DD-PBE0 predicts that a-InGaZnO₄ containing one V_O (cooling rate = 3 K/ps) (EF at CBM, ½O₂ as reference state, 168-atom structure no. 2) (remark: a learned potential made the glass; not checked against measurements; corrected for the glass's own relaxation) has a sum of the lowest formation energy and the long-range migration barrier, charge +2 of 4.78 eV.